Calculated properties

When AlSiCN [Pmn21] is calculated with r2SCAN, static, by perturbation theory, the powder average of the second-order non-linear coefficient d at zero frequency is 2.48 pm/V and the maximum static SHG coefficient for parallel polarizations is 3.92 pm/V. When HgMgTe2 [I-42d] is calculated with r2SCAN, static, by perturbation theory, the powder average of the second-order non-linear coefficient d at zero frequency is 72.45 pm/V and the maximum static SHG coefficient for parallel polarizations is 98.98 pm/V.